First-principles data

r²SCAN gives a (110)-oriented surface of LuPa3N4 in P4/nmm an E_vac − EF of 2.29 eV.
r²SCAN predicts that a (10-10)-oriented surface of wadeite-type Rb2HfSi3O9 has an ionisation energy of 6.27 eV.